DFT results

PET-OMat-S (machine-learned potential) gives NiAl$_2$Cu$_5$ intermetallic [Pmmm, No. 47] a lowest zone-center optical phonon frequency (negative if imaginary) of 82.22 cm-1.

PBEsol+SOC predicts that Ti$_2$Nb$_3$Ni$_5$ intermetallic [P4/mmm, No. 123] has a D(E) averaged from about 0.2 eV below to about 0.2 eV above E$_F$ of 1.051 states/eV per atom.

SCAN predicts that SnGeSSe [P2$_1$/m, No. 11] (under biaxial strain of +2% in the (001) plane) has a calculated VBM–CBM gap of 1.22 eV.

DFT (LDA) predicts that SiCl3 [R-3] (at 1 GPa) has an average volume per atom of 23.9 Å³ per atom.

DFT-PBEsol gives manganese telluride (MnTe) [I4/m, No. 87] a net magnetic moment μ of 1.31 μB per atom.

DFT (r2SCAN) gives Zn$_3$S$_2$Se [P$\bar{4}$m2, No. 115] a calculated direct band gap of 2.268 eV.

DFT (r2SCAN) gives HfTiZr2Ta4Ge4 [P4mm] (-2% uniaxial strain along [100]) a D(E) averaged from about 0.4 eV below to about 0.4 eV above E$_F$ of 0.486 states/eV per atom, an elastic strain energy of 1.613 meV atom⁻¹ and a tension-positive uniaxial stress of -1.462 GPa.

revPBE0 gives bismuth oxyselenide (Bi$_2$O$_2$Se) [I4/mmm, No. 139] ([100] axis strained by -2.4%, remaining dimensions unchanged) a calculated direct band gap of 2.988 eV.